Simulation summary

DFT-HSE06 gives orthorhombic Sr2Cu2Al [Immm] (remark: without LO-TO splitting) a highest Γ-point phonon frequency of 277 cm⁻¹.